Simulation summary

monoclinic In<sub>2</sub>Ga<sub>4</sub>Te<sub>5</sub>Se in Cm, #8, -3% (010) biaxial strain | HSE06+D3 | longest distance from Se to its first shell of neighbours: 2.653 Å | strain normal to the (010) plane: 1.040 %
orthorhombic Nb<sub>6</sub>AgPd<sub>3</sub> in Amm2, #38 | PET-OMat-S (machine-learned potential) | formation energy: -0.16 eV per atom
rhombohedral Sb<sub>2</sub>Se<sub>2</sub>Te in R-3m, #166 | HSE06+D3 | calculated band gap: 0.82 eV
monoclinic Cs<sub>6</sub>H<sub>2</sub>ClF<sub>3</sub> in Cm, #8 | SevenNet-0 (machine-learned potential) | bulk modulus: 13 GPa